First-principles data

gaseous GeF(OH)2 (name: fluorodihydroxogermanium) was studied in binary-encounter-Bethe (BEB) theory on Hartree-Fock orbitals with an ωB97M-V threshold (remark: not checked against measurements), where its electron collisional ionisation rate coefficient in a Maxwellian plasma with kT_e = 2 eV equals 8.3e-17 m³/s, its electron collisional ionisation rate coefficient in a Maxwellian plasma with kT_e = 3 eV equals 7.3e-16 m³/s, its electron collisional ionisation rate coefficient in a Maxwellian plasma with kT_e = 5 eV equals 5.7e-15 m³/s and its electron collisional ionisation rate coefficient in a Maxwellian plasma with kT_e = 10 eV equals 3.6e-14 m³/s. gaseous PhPO3H2 (name: phenylphosphonic acid) was studied in binary-encounter-Bethe (BEB) theory on Hartree-Fock orbitals with an ωB97M-V threshold (remark: not checked against measurements), where its electron collisional ionisation rate coefficient in a Maxwellian plasma with kT_e = 2 eV equals 3.9e-16 m³/s, its electron collisional ionisation rate coefficient in a Maxwellian plasma with kT_e = 3 eV equals 3.1e-15 m³/s, its electron collisional ionisation rate coefficient in a Maxwellian plasma with kT_e = 5 eV equals 2.1e-14 m³/s and its electron collisional ionisation rate coefficient in a Maxwellian plasma with kT_e = 10 eV equals 1.1e-13 m³/s. Within binary-encounter-Bethe (BEB) theory on Hartree-Fock orbitals with an ωB97M-V threshold, gaseous CoCl(CO) (name: carbonylchlorocobalt) (remark: not checked against measurements; Hartree-Fock's electronic state may differ from DFT's) is found to have an electron collisional ionisation rate coefficient in a Maxwellian plasma with kT_e = 2 eV of 1.6e-16 m³/s, an electron collisional ionisation rate coefficient in a Maxwellian plasma with kT_e = 3 eV of 1.4e-15 m³/s, an electron collisional ionisation rate coefficient in a Maxwellian plasma with kT_e = 5 eV of 9.4e-15 m³/s and an electron collisional ionisation rate coefficient in a Maxwellian plasma with kT_e = 10 eV of 5.2e-14 m³/s. gaseous HfCpCl2 (name: dichloro(cyclopentadienyl)hafnium) was studied in binary-encounter-Bethe (BEB) theory on Hartree-Fock orbitals with an ωB97M-V threshold (remark: not checked against measurements; Hartree-Fock's electronic state may differ from DFT's), where its electron collisional ionisation rate coefficient in a Maxwellian plasma with kT_e = 2 eV equals 9.5e-16 m³/s, its electron collisional ionisation rate coefficient in a Maxwellian plasma with kT_e = 3 eV equals 5.8e-15 m³/s, its electron collisional ionisation rate coefficient in a Maxwellian plasma with kT_e = 5 eV equals 3.2e-14 m³/s and its electron collisional ionisation rate coefficient in a Maxwellian plasma with kT_e = 10 eV equals 1.5e-13 m³/s. gaseous Sn(OH) (name: hydroxotin) was studied in binary-encounter-Bethe (BEB) theory on Hartree-Fock orbitals with an ωB97M-V threshold (remark: not checked against measurements), where its electron collisional ionisation rate coefficient in a Maxwellian plasma with kT_e = 2 eV equals 9.6e-16 m³/s, its electron collisional ionisation rate coefficient in a Maxwellian plasma with kT_e = 3 eV equals 4.3e-15 m³/s, its electron collisional ionisation rate coefficient in a Maxwellian plasma with kT_e = 5 eV equals 1.7e-14 m³/s and its electron collisional ionisation rate coefficient in a Maxwellian plasma with kT_e = 10 eV equals 6.1e-14 m³/s. Within binary-encounter-Bethe (BEB) theory on Hartree-Fock orbitals with an ωB97M-V threshold, gaseous TaMeCl3 (name: trichloro(methyl)tantalum) (remark: not checked against measurements; Hartree-Fock's electronic state may differ from DFT's) is found to have an electron collisional ionisation rate coefficient in a Maxwellian plasma with kT_e = 2 eV of 4.4e-16 m³/s, an electron collisional ionisation rate coefficient in a Maxwellian plasma with kT_e = 3 eV of 3.2e-15 m³/s, an electron collisional ionisation rate coefficient in a Maxwellian plasma with kT_e = 5 eV of 2.1e-14 m³/s and an electron collisional ionisation rate coefficient in a Maxwellian plasma with kT_e = 10 eV of 1.1e-13 m³/s. gaseous TiH3Cl (name: chlorotrihydridotitanium) was studied in binary-encounter-Bethe (BEB) theory on Hartree-Fock orbitals with an ωB97M-V threshold (remark: not checked against measurements; Hartree-Fock's electronic state may differ from DFT's), where its electron collisional ionisation rate coefficient in a Maxwellian plasma with kT_e = 2 eV equals 1.4e-16 m³/s, its electron collisional ionisation rate coefficient in a Maxwellian plasma with kT_e = 3 eV equals 1.5e-15 m³/s, its electron collisional ionisation rate coefficient in a Maxwellian plasma with kT_e = 5 eV equals 1.1e-14 m³/s and its electron collisional ionisation rate coefficient in a Maxwellian plasma with kT_e = 10 eV equals 5.8e-14 m³/s. Within binary-encounter-Bethe (BEB) theory on Hartree-Fock orbitals with an ωB97M-V threshold, gaseous IrBr3 (name: iridium tribromide) (remark: not checked against measurements; Hartree-Fock's electronic state may differ from DFT's) is found to have an electron collisional ionisation rate coefficient in a Maxwellian plasma with kT_e = 2 eV of 3.8e-16 m³/s, an electron collisional ionisation rate coefficient in a Maxwellian plasma with kT_e = 3 eV of 3.4e-15 m³/s, an electron collisional ionisation rate coefficient in a Maxwellian plasma with kT_e = 5 eV of 2.3e-14 m³/s and an electron collisional ionisation rate coefficient in a Maxwellian plasma with kT_e = 10 eV of 1.2e-13 m³/s.